Simulation summary

TiN(111) capped by 1 ML O in the next-layer N positions, with one in three O bearing H, isopropoxodimethylaluminium adsorbed, 0.93 nm² supercell by r2SCAN+rVV10 (remark: not checked against measurements) → E_ads of the molecule (negative = bound) -0.71 eV
a-Si3N4 slab terminated by NH2 (4.3 nm⁻²) and NH (4.3 nm⁻²), HfCl4 adsorbed on a full inhibitor layer of 1,2,4-triazole (bound by triazole + NH2* → C2H2N3* + NH3; 3.4 per nm²), less one molecule per cell,, 1.16 nm² supercell by optB88-vdW//r2SCAN+rVV10 (remark: not checked against measurements; one patch of a glass that a learned potential made; the slab has a lower form) → E_ads of the molecule (negative = bound) -2.01 eV
methylated amorphous SiO2 with 2.8 × 10¹⁴ Si-CH3/cm² and 1.4 × 10¹⁴ OH/cm² (SiOCH model), HfI4 adsorbed, 1.45 nm² supercell by r2SCAN+rVV10 (remark: not checked against measurements; one patch of a glass that a learned potential made; the slab may have a lower form) → E_ads of the molecule (negative = bound) -0.92 eV
bare Ru(0001), MoCl5 adsorbed on a full inhibitor layer of butanethiol (bound by BuSH → C4H9S* + ½ H2; 5.7 per nm²), less one molecule per cell,, 1.57 nm² cell by rev-vdW-DF2//r2SCAN+rVV10 (remark: not checked against measurements; it binds more strongly between the inhibitors; the adsorbed precursor is ionized, so this holds only at about one per cell) → E_ads of the molecule (negative = bound) -1.66 eV
Mo (110), bare, NH3 adsorbed, 1.12 nm² supercell by RPBE//r2SCAN+rVV10 (remark: not checked against measurements) → E_ads of the molecule (negative = bound) -0.67 eV
amorphous MoO3, OH coverage 4.1 nm⁻² (native MoOx model), tetrakis(dimethylamido)hafnium adsorbed on a full inhibitor layer of ethanol (bound by EtOH + OH* → C2H5O* + H2O; 3.4 per nm²), less one molecule per cell,, 1.46 nm² supercell by r2SCAN+rVV10 (remark: not checked against measurements; a structure isn't fully relaxed; one patch of a glass that a learned potential made) → E_ads of the molecule (negative = bound) -2.22 eV
amorphous Al2O3 with 7.2 OH/nm², W(CO)6 adsorbed on a full inhibitor layer of aniline (bound by aniline + OH* → C6H6N* + H2O; 4.5 per nm²), less one molecule per cell,, 1.11 nm² supercell by rev-vdW-DF2//r2SCAN+rVV10 (remark: not checked against measurements; one patch of a glass that a learned potential made; the slab has a lower form) → E_ads of the molecule (negative = bound) -0.42 eV
amorphous HfO2 with 6.7 OH/nm², MoCl5 adsorbed on a full inhibitor layer of 3-hexyne (bound by hexyne + H* → C6H11*; 2.5 per nm²), less one molecule per cell,, 1.19 nm² supercell by HSE06-D3(BJ)//r2SCAN+rVV10 (remark: not checked against measurements; one patch of a glass that a learned potential made) → E_ads of the molecule (negative = bound) -2.17 eV
bare Cu(100), HfCl4 adsorbed on a full inhibitor layer of aniline (bound by aniline → C6H6N* + ½ H2; 3.9 per nm²), less one molecule per cell,, 1.01 nm² cell by optB88-vdW//r2SCAN+rVV10 (remark: not checked against measurements; the inhibitors move aside, over an unknown barrier) → E_ads of the molecule (negative = bound) -1.83 eV
W (110), bare, hexamethyldisilazane adsorbed, 1.13 nm² supercell by r2SCAN+rVV10 → E_ads of the molecule (negative = bound) -1.02 eV